DFT results

DFT (PBEsol) run on ZnGaInO₄ [R3m], neutral indium antisite on the gallium site (InGa), calculated in a cell of 28 atoms finished: average outward movement of the atoms coordinating the defect site = 0.127 Å, largest displacement magnitude among host-lattice atoms = 0.160 Å
DFT (PBEsol) run on wurtzite CdSe [P6₃mc], neutral missing selenium atom (VSe), calculated in a cell of 36 atoms finished: average outward movement of the atoms coordinating the defect site = -0.310 Å, largest displacement magnitude among host-lattice atoms = 0.747 Å
DFT (PBEsol) run on ordered Hf₀.₅Ti₀.₅Si₂ [F222], neutral missing hafnium atom (VHf), calculated in a cell of 36 atoms finished: average outward movement of the atoms coordinating the defect site = -0.087 Å, largest displacement magnitude among host-lattice atoms = 0.209 Å
DFT (PBEsol) run on Al2PAs [P3m1], neutral As vacancy (site 3 of 3), 48-atom cell finished: average outward movement of the atoms coordinating the defect site = -0.244 Å, largest displacement magnitude among host-lattice atoms = 0.369 Å
DFT (PBEsol) run on ordered Zr₀.₂₅Ti₀.₇₅Si₂ [C222], neutral missing titanium atom (VTi) (14-fold site), calculated in a cell of 36 atoms finished: average outward movement of the atoms coordinating the defect site = -0.008 Å, largest displacement magnitude among host-lattice atoms = 0.117 Å
DFT (PBE) run on Zr₄C₃N [R3̄m], neutral nitrogen antisite on the carbon site (NC) (site 1 of 2), calculated in a cell of 32 atoms finished: average outward movement of the atoms coordinating the defect site = 0.008 Å, largest displacement magnitude among host-lattice atoms = 0.032 Å
PBE+D3(BJ) run on ordered Mo₀.₅W₀.₅Se₂ [P3̄m1], neutral selenium antisite on the tungsten site (SeW), calculated in a cell of 36 atoms finished: average outward movement of the atoms coordinating the defect site = 0.123 Å, largest displacement magnitude among host-lattice atoms = 0.176 Å
DFT (PBE) run on BiCo₄Zr₄Sb₃ [P4̄3m], neutral missing zirconium atom (VZr) (site 1 of 2), calculated in a cell of 24 atoms finished: average outward movement of the atoms coordinating the defect site = 0.013 Å, largest displacement magnitude among host-lattice atoms = 0.082 Å
DFT (PBE) run on LaBeSbO [P4/nmm], neutral La vacancy, 32-atom cell finished: average outward movement of the atoms coordinating the defect site = 0.249 Å, largest displacement magnitude among host-lattice atoms = 0.250 Å
DFT (PBEsol) run on ordered Ge₀.₂₅Si₀.₇₅ [R3m], neutral missing germanium atom (VGe), calculated in a cell of 64 atoms finished: average outward movement of the atoms coordinating the defect site = -0.389 Å, largest displacement magnitude among host-lattice atoms = 0.462 Å
DFT (PBE) run on ordered Ga₀.₇₅Al₀.₂₅P [Amm2], neutral missing phosphorus atom (VP) (next to 4 Ga), calculated in a cell of 32 atoms finished: average outward movement of the atoms coordinating the defect site = -0.156 Å, largest displacement magnitude among host-lattice atoms = 0.164 Å
DFT (PBEsol) run on RuCo2PtAl4 [Cmmm], neutral Al-on-Pt antisite, under -1.5% of biaxial strain in the (001) plane ({100} on the underlying tetragonal axes), 32-atom cell finished: average outward movement of the atoms coordinating the defect site = 0.011 Å, largest displacement magnitude among host-lattice atoms = 0.130 Å